Simulation summary

Within r²SCAN+rVV10 shifted to the HSE06 gap, Cs2YbBrCl3 [I4mm, No. 107] is found to have a refractive index at 589 nm (E ⊥ c) of 1.70 and a refractive index at 589 nm for light polarized along c of 1.68. Within r²SCAN+rVV10 shifted to the HSE06 gap, C22H32N12O10Zn [P-1, No. 2] is found to have a principal refractive index at 589 nm (50° from b) of 1.51, a refractive index (589 nm, 37° from c) of 1.89 and a n(589 nm) at 45° from the a axis of 1.98. Within r²SCAN+rVV10 shifted to the HSE06 gap, WMo3Te4Se4 [P3m1, No. 156] is found to have a refractive index at 589 nm (E ⊥ c) of 4.94 and a refractive index at 589 nm for light polarized along c of 3.80. AgV2(PO4)3 [R-3c] was studied in r²SCAN+U shifted to the HSE06 gap, where its refractive index at 589 nm (E ⊥ c) equals 2.11 and its refractive index at 589 nm for light polarized along c equals 2.36. BiIn2GaSe6 [C2/c, No. 15] was studied in r²SCAN+rVV10 shifted to the HSE06 gap, where its n(589 nm) at 45° from the a axis equals 3.30, its refractive index at 589 nm for light polarized along b equals 3.38 and its refractive index (589 nm, 23° from c) equals 3.63. Cs8Sb2Se [Immm, No. 71] was studied in r²SCAN+rVV10 shifted to the HSE06 gap, where its refractive index at 589 nm for light polarized along a equals 2.96, its refractive index at 589 nm for light polarized along b equals 2.88 and its refractive index at 589 nm for light polarized along c equals 3.88. Within r²SCAN+rVV10 shifted to the HSE06 gap, chalcostibite copper antimony disulphide [Pnma, No. 62] is found to have a refractive index at 589 nm for light polarized along a of 4.04, a refractive index at 589 nm for light polarized along b of 3.95 and a refractive index at 589 nm for light polarized along c of 4.16. Ag2Mo2O5(SeO3)2 [C2/c] was studied in r²SCAN shifted to the HSE06 gap, where its n(589 nm) nearly ⊥ bc equals 2.21, its refractive index at 589 nm for light polarized along b equals 2.27 and its refractive index (589 nm, 9° from c) equals 2.40. PbGaIO6 [P312, No. 149] was studied in r²SCAN shifted to the HSE06 gap, where its refractive index at 589 nm (E ⊥ c) equals 2.05 and its refractive index at 589 nm for light polarized along c equals 2.09. Within r²SCAN shifted to the HSE06 gap with spin–orbit coupling, In2PoS2 [I4_1md, No. 109] is found to have a refractive index at 589 nm (E ⊥ c) of 2.92 and a refractive index at 589 nm for light polarized along c of 3.00. Within r²SCAN shifted to the HSE06 gap, Li2GdScF8 [I-4] is found to have a refractive index at 589 nm (E ⊥ c) of 1.51 and a refractive index at 589 nm for light polarized along c of 1.52. CsHS2O6F2 [C2/c, No. 15] was studied in r²SCAN shifted to the HSE06 gap, where its refractive index at 589 nm for light polarized along b equals 1.49, its n(589 nm) nearly ⊥ bc equals 1.49 and its refractive index (589 nm, 6° from c) equals 1.53. Within r²SCAN shifted to the HSE06 gap, AlRhSe3 [Pnma, No. 62] is found to have a refractive index at 589 nm for light polarized along a of 3.31, a refractive index at 589 nm for light polarized along b of 3.54 and a refractive index at 589 nm for light polarized along c of 3.28. Na14Mg2O9 [P-3, No. 147] was studied in r²SCAN shifted to the HSE06 gap, where its refractive index at 589 nm (E ⊥ c) equals 1.67 and its refractive index at 589 nm for light polarized along c equals 1.66. LiLuP2S6 [C2/c, No. 15] was studied in r²SCAN+rVV10 shifted to the HSE06 gap, where its refractive index (589 nm, 38° from c) equals 2.27, its n(589 nm) at 42° from the a axis equals 2.36 and its refractive index at 589 nm for light polarized along b equals 2.43. SrPtPoO6 [P312] was studied in r²SCAN shifted to the HSE06 gap, where its refractive index at 589 nm (E ⊥ c) equals 2.70 and its refractive index at 589 nm for light polarized along c equals 2.11. LuGaSe2 [R-3m, No. 166] was studied in r²SCAN+rVV10 shifted to the HSE06 gap, where its refractive index at 589 nm (E ⊥ c) equals 3.24 and its refractive index at 589 nm for light polarized along c equals 3.42. Within r²SCAN shifted to the HSE06 gap, lanthanum dioxide carbonate [Cmcm, No. 63] is found to have a refractive index at 589 nm for light polarized along a of 1.83, a refractive index at 589 nm for light polarized along b of 1.92 and a refractive index at 589 nm for light polarized along c of 1.91. Within r²SCAN shifted to the HSE06 gap, zinc nickel cyanide [P4_2/mcm, No. 132] is found to have a refractive index at 589 nm (E ⊥ c) of 1.62 and a refractive index at 589 nm for light polarized along c of 1.75. Within r²SCAN+rVV10 shifted to the HSE06 gap, Sr2CaAsN [Imma, No. 74] is found to have a refractive index at 589 nm for light polarized along a of 2.99, a refractive index at 589 nm for light polarized along b of 2.95 and a refractive index at 589 nm for light polarized along c of 3.03. NaLiSbCl6 [P-31c, No. 163] was studied in r²SCAN+rVV10 shifted to the HSE06 gap, where its refractive index at 589 nm (E ⊥ c) equals 2.01 and its refractive index at 589 nm for light polarized along c equals 1.97. Tl2AuF8 [C2/m] was studied in r²SCAN shifted to the HSE06 gap, where its refractive index at 589 nm normal to the ab plane equals 1.78, its refractive index at 589 nm for light polarized along a equals 1.91 and its refractive index at 589 nm for light polarized along b equals 2.02. Within r²SCAN+rVV10 shifted to the HSE06 gap, K3InPu2S6 [C2/m] is found to have a refractive index at 589 nm normal to the ab plane of 2.17, a principal refractive index at 589 nm (31° from b) of 2.57 and a n(589 nm) at 31° from the a axis of 2.64. K7SrLu2B15O30 [R32, No. 155] was studied in r²SCAN shifted to the HSE06 gap, where its refractive index at 589 nm (E ⊥ c) equals 1.55 and its refractive index at 589 nm for light polarized along c equals 1.56. Within r²SCAN shifted to the HSE06 gap, NiAlIO6 [P4_2nm, No. 102] is found to have a refractive index at 589 nm (E ⊥ c) of 2.04 and a refractive index at 589 nm for light polarized along c of 2.12. Within r²SCAN shifted to the HSE06 gap, Ba2Ti11O24 [P1, No. 1] is found to have a n(589 nm) at 43° from the a axis of 2.20, a principal refractive index at 589 nm (42° from b) of 2.29 and a refractive index (589 nm, 6° from c) of 2.34. RbKGeS3 [C2/m, No. 12] was studied in r²SCAN+rVV10 shifted to the HSE06 gap, where its refractive index at 589 nm for light polarized along b equals 1.94, its n(589 nm) at 9° from the a axis equals 2.05 and its index of refraction at 589 nm almost perpendicular to the ab-plane equals 2.06. KAu2AsS4 [I222, No. 23] was studied in r²SCAN+rVV10 shifted to the HSE06 gap, where its refractive index at 589 nm for light polarized along a equals 2.84, its refractive index at 589 nm for light polarized along b equals 2.80 and its refractive index at 589 nm for light polarized along c equals 2.59. FeRhF6 [P-31c, No. 163] was studied in r²SCAN+U shifted to the HSE06 gap, where its refractive index at 589 nm (E ⊥ c) equals 1.83 and its refractive index at 589 nm for light polarized along c equals 1.89. Within r²SCAN shifted to the HSE06 gap, Sr2AgNpO6 [C2/m] is found to have a n(589 nm) nearly ⊥ bc of 2.15, a refractive index at 589 nm for light polarized along b of 2.57 and a refractive index (589 nm, 3° from c) of 2.65. Within r²SCAN+rVV10 shifted to the HSE06 gap, C6H8Cl2N2Pd [P2/c] is found to have a refractive index (589 nm, 9° from c) of 1.66, a n(589 nm) nearly ⊥ bc of 1.93 and a refractive index at 589 nm for light polarized along b of 1.94. Within r²SCAN+rVV10 shifted to the HSE06 gap, Bi2Ge2S5 [P-3m1, No. 164] is found to have a refractive index at 589 nm (E ⊥ c) of 5.99 and a refractive index at 589 nm for light polarized along c of 5.02.